{"formula": "interstitial O2 in amorphous InGaZnO_x (In:Ga:Zn = 3:1:1)", "case": "adjacent to a void, where the charge 0 state is a triplet O2 molecule with no metal bound to either O", "xc": "r2SCAN", "remark": "a learned potential made the glass; not checked against measurements, and a related check on crystals missed; one site in one model", "effective two-electron correlation energy (U_eff) [eV]": 0.46}
{"formula": "an O vacancy with added H near the interface of amorphous SiO2 on amorphous InGaZnO4 (model 2)", "case": "6.4 Å into the amorphous InGaZnO4 from interface 2", "xc": "TASK", "remark": "one site in one model; shallow levels aren't counted; the passivant doesn't stay bonded at the defect; includes a wider rearrangement of the stack", "stable charge state at the VBM of amorphous InGaZnO4 [e]": 3, "equilibrium defect charge in the n-type limit, E_F = E_C of amorphous InGaZnO4 [e]": 1}
{"formula": "InGaZnO4 with an amorphous structure", "case": "O atom (neighbours Ga at 1.92 Å (which has 5 O), Zn at 1.98 Å (5 O), Zn at 2.02 Å (4 O), In at 2.24 Å (6 O)), no defects, quench no. 7, restructured to lower energy, spectral broadening 1 eV, energy calibration based on the experimental peak position of ZnO", "xc": "LAK with a full core hole on r2SCAN geometries", "remark": "not checked against measurements; a learned potential made the glass", "oxygen K-edge photoabsorption cross section at peak 1 of 3 [Mb]": 1.25, "O K-edge XAS intensity at the top of peak 2 of 3 (as a cross section) [Mb]": 0.53, "σ_peak (O K-edge XAS, peak 3 of 3) [Mb]": 0.72}
{"formula": "slab model of the tetragonal ZrO2 (001) surface (P42/nmc, free-standing, 6 cation layers)", "case": "indexed with a = 3.6 Å, b = 3.6 Å, c = 5.2 Å, coverage of 2 NH3 per 26 Å² on each surface", "xc": "one-shot HSE06 on r2SCAN+rVV10 orbitals and geometries", "remark": "this method missed its lab check; it may have no barrier to the lower form; sensitive to the arrangement of H; only metastable; the k-mesh can miss a band edge", "ionisation potential from the bulk valence band maximum averaged over the two faces [eV]": 5.22}
{"formula": "the gas-phase reaction Nb(NEtMe)5 + NH3 → Nb(NH2)(NEtMe)4 + HNEtMe", "xc": "ωB97M(2)//PBE0-D3(BJ)", "remark": "not checked against measurements; the barrier from the reactants' complex may be much higher", "ΔH^‡ at 298 K for one step, referenced to isolated reactants [kJ/mol]": 30.4}
{"formula": "amorphous Si2N2O with surface coverages of 1.7 nm⁻² for NH2, 3.4 nm⁻² for OH and 3.4 nm⁻² for NH", "case": "reaction N-H* + Ru(tmm)(CO)3 → N-Ru(CO)3(tmm·H)* (Ru(tmm)(CO)3 = tricarbonyl(trimethylenemethane)ruthenium), surface cell area 1.18 nm²", "xc": "ωB97M-V//r2SCAN+rVV10", "remark": "r2SCAN+rVV10 missed its lab check on barriers; a lower path may exist; its edge-sharing tetrahedra may be unusually reactive; one patch of a glass that a learned potential made; the slab has a lower form", "E_a from the adsorbed state [eV]": 1.77, "ΔE_TS (vs. separated reactants) [eV]": 1.00}
{"formula": "charge-compensated Y/Ti co-doped polar orthorhombic ZrO2 (Pca2_1) with Y on 6.25% and Ti on 3.12% of cation sites and vacancies on 1.56% of O sites", "case": "zero stress, one Zr29Y2TiO63 special quasirandom structure (SQS)", "xc": "r2SCAN+rVV10", "Born effective charge Z* of Y (average) [e]": 4.04, "Born effective charge Z* of Zr (average) [e]": 5.35, "Born effective charge Z* of Ti (average) [e]": 4.91, "Born effective charge Z* of O (average) [e]": -2.67}
{"formula": "Mg/Mo co-substituted wurtzite AlN with cation-site fractions of 12.5% Mg and 4.17% Mo", "case": "stress-free, one Al40Mg6Mo2N48 SQS, most favourable unconstrained ferroelectric reversal path identified in a cell of 48 f.u.", "xc": "r2SCAN+rVV10", "transition-state volume per cation [Å^3]": 21.93, "c/a ratio at the transition state": 1.598, "calculated VBM–CBM gap (at the transition state) [eV]": 1.03}